Simulation summary

compound & system & theory & remark & result \\
\hline
OH-terminated amorphous SiO$_2$ (4.1 OH/nm²) & reaction OH* + EtSH → SEt* + H2O (surface group's replacement), 1.45 nm² supercell & transition-state theory on ωB97M-V//r2SCAN+rVV10 & not checked against measurements; one patch of a glass that a learned potential made & log10 k (s⁻¹) for barrier crossing from the adsorbed state, 300 °C -5.6; log10 k (s⁻¹) for barrier crossing from the adsorbed state, 400 °C -3.0 \\
bare GaSb(110) surface & reaction Si (adatom) + Ga (top layer) → Si (top layer) + Ga (adatom) (an adatom's exchange into the top layer), 1.58 nm² supercell & transition-state theory on RPBE//r2SCAN+rVV10 & not checked against measurements & lg(k/s⁻¹), intermediate → TS, at 400 °C 8.3; lg(k/s⁻¹), intermediate → TS, at 550 °C 9.1; lg(k/s⁻¹), intermediate → TS, at 700 °C 9.7 \\
otherwise clean Si(001)-(2×1) with one subsurface C atom directly below the reaction site & reaction SiH3* → SiH2* + H* (decomposition of an adsorbed fragment; the group's H moves to a surface Si atom that is three or more bonds from its site, and its Si atom bonds to a surface Si atom that is two bonds from its site) at the two atoms of one dimer (Si-SiH3 and Si-H), 2.36 nm² supercell & transition-state theory on HSE06-D3(BJ)//r2SCAN+rVV10 & r2SCAN+rVV10 missed its lab check on barriers; a state with two lone dangling bonds may have a lower, spin-polarized form; the path was followed in a higher electronic state & log10 of the rate constant in s⁻¹ at 400 °C 4.8; log10 of the rate constant in s⁻¹ at 600 °C 6.4; log10 of the rate constant in s⁻¹ at 800 °C 7.4; log10 of the rate constant in s⁻¹ at 1000 °C 8.2 \\
otherwise adsorbate-free Si(001)-(2×1) & reaction AsH* → As* + H* (decomposition of an adsorbed fragment; the group's H moves to a surface Si atom that is three or more bonds from its site) bridging neighbouring atoms of two dimers in one row (Si and Si), 2.36 nm² supercell & transition-state theory on HSE06-D3(BJ)//r2SCAN+rVV10 & r2SCAN+rVV10 missed its lab check on barriers; the path was followed in a higher electronic state; the reference surface relaxed to a lower form & log10 of the rate constant in s⁻¹ at 400 °C 1.8; log10 of the rate constant in s⁻¹ at 600 °C 4.5; log10 of the rate constant in s⁻¹ at 800 °C 6.1; log10 of the rate constant in s⁻¹ at 1000 °C 7.3 \\
hydroxylated ZrO$_2$ (monoclinic) ($\bar{1}$11), 4.5 bridging OH/nm^2 & reaction O-H* + (O)2Zr(C5H5)(NMe2)* → (O)3Zr(C5H5)* + HNMe2 (later ligand exchange; following O-H* + ZrCp(NMe2)3 → O-Zr(C5H5)(NMe2)2* + HNMe2 and then O-H* + O-Zr(C5H5)(NMe2)2* → (O)2Zr(C5H5)(NMe2)* + HNMe2; the grafted Zr is bonded to three O of the surface), 1.33 nm² supercell & transition-state theory on HSE06-D3(BJ)//r2SCAN+rVV10 & r2SCAN+rVV10 missed its lab check on barriers; the products lie above the transition state & log10 of the rate constant in s⁻¹ at 100 °C -0.9; log10 of the rate constant in s⁻¹ at 200 °C 2.0; log10 of the rate constant in s⁻¹ at 300 °C 3.9; log10 of the rate constant in s⁻¹ at 400 °C 5.2 \\
otherwise clean Si(001)-(2×1) with all first-layer atoms being Ge & reaction PH2* → PH* + H* (decomposition of an adsorbed fragment; the group's H moves to a surface Ge atom that is two bonds from its site, and its P atom bonds to a surface Ge atom that is two bonds from its site) at the two atoms of one dimer (Ge-PH2 and Ge-H), 2.36 nm² supercell & transition-state theory on RPBE//r2SCAN+rVV10 & r2SCAN+rVV10 missed its lab check on barriers; a spin crossing wasn't calculated; a state with two lone dangling bonds may have a lower, spin-polarized form & log10 of the rate constant in s⁻¹ at 400 °C 3.0; log10 of the rate constant in s⁻¹ at 600 °C 5.2; log10 of the rate constant in s⁻¹ at 800 °C 6.6; log10 of the rate constant in s⁻¹ at 1000 °C 7.6 \\
Si(001) 2×1 surface, H-terminated away from the reaction site, with one Sb atom in the nearest top-layer site of the same kind not bonded to the reaction site & reaction Si2H6(g) → SiH3* + SiH3* (dissociative adsorption) at the two atoms of one dimer (bare Si and bare Si), H-free Sb, 2.36 nm² cell & transition-state theory on r2SCAN+rVV10 & this method missed its lab check on barriers & log10 k (s⁻¹) for barrier crossing from the adsorbed state, 800 °C 10.6; log10 k (s⁻¹) for barrier crossing from the adsorbed state, 1000 °C 10.9 \\
clean Si(001)-2x1, one Ga in the nearest non-bonded like site of the top layer & reaction AsH3(g) → AsH2* + H* (dissociative adsorption) at the two atoms of one dimer (bare Si and bare Si), 2.36 nm² supercell & transition-state theory on rev-vdW-DF2//r2SCAN+rVV10 & r2SCAN+rVV10 missed its lab check on barriers & log10 k (s⁻¹) for barrier crossing from the adsorbed state, 800 °C 10.5; log10 k (s⁻¹) for barrier crossing from the adsorbed state, 1000 °C 10.9 \\
amorphous InGaZnO4 with 6.9 OH per nm² & reaction O-AlCl2* + H2O → O-AlCl(OH)* + HCl (co-reactant's ligand exchange; following O-H* + AlCl3 → O-AlCl2* + HCl; the grafted Al is bonded to one O and one OH of the surface), 1.16 nm² cell & transition-state theory on r2SCAN+rVV10 & this method missed its lab check on barriers; a higher saddle may lie on the way; one patch of a glass that a learned potential made; the barrier may be largely the molecule's release from another site; the products lie above the transition state & log10 k (s⁻¹) for barrier crossing from the adsorbed state, 400 °C 6.2 \\
otherwise hydrogen-terminated GaN(0001) surface with one substitutional silicon atom on the nearest same-sublattice top-layer site not bonded to the reaction site & reaction CH3* + H* → CH4(g) (recombinative desorption) at two neighbouring top atoms (Ga-CH3 and Ga-H), 3/4 ML H, 1.05 nm² supercell & transition-state theory on r2SCAN+rVV10 & this method missed its lab check on barriers & log10 of the rate constant in s⁻¹ at 700 °C -0.5; log10 of the rate constant in s⁻¹ at 900 °C 1.9; log10 of the rate constant in s⁻¹ at 1100 °C 3.6 \\
amorphous Si$_3$N$_4$ functionalized with NH$_2$ (4.3/nm²) and NH (4.3/nm²) & etch step (*N)2(*NH)SiF + HF(g) + H2O(g) → (*N)(*NH)SiF2 + *NH + H2O(g) (HF breaking the Si-N back bond (to *N), with H2O as the proton's relay), cleavage of the 1.78 Å bond of the Si initially coordinated by F at 1.61 Å and N at 1.70, 1.78 and 1.82 Å, cell area 1.16 nm² & transition-state theory on rev-vdW-DF2//r2SCAN+rVV10 & r2SCAN+rVV10 missed its lab check on barriers; a lower path may exist; its edge-sharing tetrahedra may be unusually reactive; one patch of a glass that a learned potential made; one site of one small amorphous model; the surface is metastable, as it has a lower form & log₁₀ of the surface reaction rate constant k (s⁻¹) from the adsorbed state at 25 °C -12.5; log₁₀ of the surface reaction rate constant k (s⁻¹) from the adsorbed state at 250 °C -2.2; log₁₀ of the surface reaction rate constant k (s⁻¹) from the adsorbed state at 600 °C 3.3 \\
clean Si(001)-2x1, As top layer & reaction P (adatom) + As (top layer) → P (top layer) + As (adatom) (an adatom's exchange into the top layer), 2.36 nm² supercell & transition-state theory on RPBE//r2SCAN+rVV10 & not checked against measurements & log10 of the rate constant in s⁻¹ at 400 °C 7.1; log10 of the rate constant in s⁻¹ at 600 °C 8.4; log10 of the rate constant in s⁻¹ at 800 °C 9.2; log10 of the rate constant in s⁻¹ at 1000 °C 9.7 \\
Cu(111) with a terrace H coverage of 1.1 nm⁻² & etch step *Cu + *H → CuH(g) (the Cu is an adatom, and takes H from the terrace), 0.88 nm² supercell & transition-state theory on RPBE//r2SCAN+rVV10 & not checked against measurements; a higher saddle may lie on the way; the products lie above the transition state & log10 of the rate constant for crossing the barrier (in s⁻¹) at 25 °C 8.8; log10 of the rate constant for crossing the barrier (in s⁻¹) at 250 °C 10.3; log10 of the rate constant for crossing the barrier (in s⁻¹) at 600 °C 11.1 \\
Mo(110) with 5.4 Cl per nm² on its terrace & etch step *MoO2 + *Cl → MoO2Cl(g) (the Mo is an adatom, and takes Cl from the terrace), 1.12 nm² cell & transition-state theory on RPBE//r2SCAN+rVV10 & not checked against measurements; a lower path may exist; the products lie above the transition state & log10 of the barrier-crossing rate constant in s⁻¹ from the initial state, 25 °C 11.8 \\
otherwise clean GaN(10-10) & reaction CH3* + H* → CH4(g) (recombinative desorption) at two bonded surface atoms (Ga-CH3 and N-H), 1.32 nm² cell & transition-state theory on RPBE//r2SCAN+rVV10 & r2SCAN+rVV10 missed its lab check on barriers & log10 of the rate constant in s⁻¹ at 700 °C 1.2; log10 of the rate constant in s⁻¹ at 900 °C 3.2; log10 of the rate constant in s⁻¹ at 1100 °C 4.6 \\
Ge(100)-(2×1), with one Cl on each dimer atom & etch step (*Ge)2GeCl2 → the surface without it + GeCl2(g) (GeCl2 leaving; once the site has reacted with 1 HCl), 1.28 nm² cell & transition-state theory on rev-vdW-DF2//r2SCAN+rVV10 & r2SCAN+rVV10 missed its lab check on barriers; a lower path may exist; includes the strain of a crowded layer; the products lie above the transition state & log10 of the rate constant for crossing the barrier (in s⁻¹) at 25 °C 2.0; log10 of the rate constant for crossing the barrier (in s⁻¹) at 250 °C 7.4; log10 of the rate constant for crossing the barrier (in s⁻¹) at 600 °C 10.3 \\